Computed values

MACE-MPA-0 (machine-learned potential) run on intermetallic CoNiIn2 (P4/mmm, tetragonal) finished: stiffness matrix element C44 = 71.57 GPa, VRH Poisson's ratio = 0.329, polycrystalline longitudinal sound velocity = 4.468 km s⁻¹, shear sound speed (polycrystalline) = 2.253 km s⁻¹, elastic Debye temperature θ_D = 302.0 K
r2SCAN meta-GGA run on delta-Al3Ni2 (remark: doubtful: it includes the strain energy of another functional's geometry) finished: heat of formation = -0.64 eV per atom; vs experiment: formation enthalpy = -282.4 kJ/mol (hexagonal, 298 K)
PET-OMat-S (machine-learned potential) run on Mg3Cd4SeTe6 (Cm, monoclinic) finished: heat of formation = -0.67 eV per atom
DFT (PBEsol) run on ordered Hf0.5Zr0.5O2 (P-4m2, tetragonal), +3.6% uniaxial deformation along [001], cell otherwise fixed finished: minimum optical phonon frequency ω_min at the Γ point (imaginary modes negative) = 60.47 cm⁻¹, average ε_∞ = 5.283
MACE-MPA-0 (machine-learned potential) run on CsCl-type CoAl finished: heat of formation = -0.61 eV per atom; vs experiment: formation enthalpy = -26.4 kcal/mol (298 K)
r2SCAN+rVV10 run on ScPb2TaO6 (scandium lead tantalum oxide) (Amm2, orthorhombic), [001] axis strained uniaxially by +1% finished: volume = 13.7 Å3/atom
DFT (PBE) run on Ti2NbCAs2 (P3m1) finished: density of states N(E) averaged over approximately E_F ± 0.2 eV = 0.652 states/eV per atom
optB88-vdW run on ordered Sn0.25Ge0.75S0.5Se0.5 (Pm, monoclinic) finished: volume = 24.8 Å3/atom
DFT (PBEsol) run on FeNi3B2 (iron nickel boride) (Fmm2, orthorhombic), [010] axis strained uniaxially by +2% (remark: not the ground state) finished: d_max from B to its first coordination shell = 2.155 angstrom, average strain perpendicular to the loading direction = -0.547 %
PET-OMat-S+D3(BJ) (machine-learned potential) run on HgZnTe2 (P3m1), on the lattice of CdZnTe2 (remark: without LO-TO splitting) finished: highest-frequency Γ mode without LO–TO splitting = 177 cm⁻¹
PET-OMat-S (machine-learned potential) run on ordered AlAs0.125P0.125Sb0.75 (Amm2, orthorhombic), [001]–[100] shear strain: +5.4% finished: strain energy = 9.974 meV/atom, stress in shear = 2.121 GPa
DFT (PBEsol) run on Lu2MnGeTe5 (P3m1, trigonal) finished: net spin moment = 0.56 μB/atom
DFT (PBEsol) run on ScVAlC (scandium vanadium aluminum carbide) (P-6m2, hexagonal), [11-20] axis strained uniaxially by -1% finished: volume = 13.8 Å3/atom
PET-MAD-S 1.6 (machine-learned potential) run on WS2, sheet, +1% biaxial strain in its plane finished: minimum optical phonon frequency ω_min at the Γ point (imaginary modes negative) = 257.6 cm⁻¹
PBE+D3(BJ) run on CaNS3 (R-3) finished: heat of formation = -0.51 eV per atom
DFT (PBEsol) run on beta-HGaO2 (remark: doubtful; without LO-TO splitting) finished: highest-frequency Γ mode without LO–TO splitting = 2073 cm⁻¹
DFT (PBE) run on MnCoC2O6 (R-3) finished: crystallographic density D_x = 3.880 g/cm^3, ⟨d_NN⟩ = 1.472 angstrom, unit-cell parameter a = 4.745 angstrom, length of lattice vector c = 15.40 angstrom, mean bond length between the Co site and its 6 nearest neighbours = 2.129 angstrom
optB88-vdW run on Pt2PdNiGe4 (platinum palladium nickel germanide) (Pm, monoclinic) (remark: doubtful: it includes the strain energy of another functional's geometry) finished: heat of formation = -0.39 eV per atom
MACE-MPA-0 (machine-learned potential) run on Nb2MnB2 (niobium manganese boride) (P4/mbm, tetragonal) finished: minimum optical phonon frequency ω_min at the Γ point (imaginary modes negative) = 140.5 cm⁻¹
DFT-LDA run on LaScBr4Cl2 (Pm, monoclinic), [001] axis strained uniaxially by -0.75% (remark: doubtful: the cell may not be fully relaxed) finished: directional harmonic mean hole mass ⟨1/m_h*⟩⁻¹ = 2.583 mₑ
MACE-MPA-0 (machine-learned potential) run on TiAl3O6 (titanium aluminum oxide) (R3, rhombohedral) finished: G_H = 110.8 GPa, VRH-averaged elastic modulus E = 283.8 GPa, stiffness matrix element C11 = 408.2 GPa, stiffness matrix element C12 = 168.8 GPa, stiffness matrix element C13 = 119.2 GPa, stiffness matrix element C33 = 327.0 GPa
DFT (PBEsol) run on P2Se5 (Fdd2, orthorhombic), (100) plane strained biaxially by +2.4% finished: calculated direct band gap = 0.563 eV
r2SCAN meta-GGA run on filled skutterudite CeRu4P12, pressure: 8 GPa finished: calculated band gap E_g = 0.34 eV; vs experiment: CeRu4P12 (filled skutterudite, Im-3) at ambient pressure: optical gap = 0.2 eV (optical)
DFT (PBEsol) run on TaIrSi2 (Pmc21) finished: density of states N(E) averaged over approximately E_F ± 0.2 eV = 0.321 states/eV per atom
rev-vdW-DF2 run on ordered W0.5Mo0.5STe (P3m1, trigonal) (remark: doubtful: it includes the strain energy of another functional's geometry) finished: heat of formation = -0.48 eV per atom
DFT (PBE) run on ordered Ge0.5Si0.5O2 (I-4, tetragonal), [100] axis strained uniaxially by -1% finished: strain energy = 0.444 meV/atom, uniaxial stress (tension positive) = -0.545 GPa
SevenNet-l3i5 (machine-learned potential) run on ScGaAl2O6 (scandium gallium aluminum oxide) (R3, rhombohedral), 50% unlike-species pairs, R3 ordering finished: stiffness matrix element C44 = 89.74 GPa, largest normal-mode wavenumber at the simulation cell's Brillouin-zone center = 728.1 cm⁻¹, E_rel (reference: R3 ordering, 100% unlike pairs) = 4.247 meV/atom, VRH Poisson's ratio = 0.292, polycrystalline longitudinal sound velocity = 8.602 km s⁻¹, shear sound speed (polycrystalline) = 4.659 km s⁻¹
DFT (PBEsol) run on PtCo7Ge7Si (Cm, monoclinic), (010) plane strained biaxially by -3% finished: strain energy = 12.32 meV/atom, direction-averaged in-plane stress σ_ip (positive for tension) = -4.263 GPa
DFT (PBEsol) run on HfSiC2 (R3m, rhombohedral), (0001) plane strained biaxially by +1.5% (remark: doubtful) finished: directional harmonic mean hole mass ⟨1/m_h*⟩⁻¹ = 2.077 mₑ, strain energy = 6.033 meV/atom
DFT (PBE) run on PtPd3SiGe3 (Pm, monoclinic) finished: volume = 16.3 Å3/atom
GW (G0W0@PBE) run on orthorhombic BaTiO3, [100] axis strained uniaxially by +1.5% finished: calculated band gap E_g = 3.80 eV; vs experiment: unstrained BaTiO3 (P4mm): band gap = 3.15 eV
DFT (PBE) run on defect chalcopyrite CdIn2Se4 (I-4, tetragonal) finished: CBM effective mass = 0.12 mₑ; vs experiment: CdIn2Se4 (α, P-42m): electron mass = 0.15 m_e (300 K, thermoelectric power)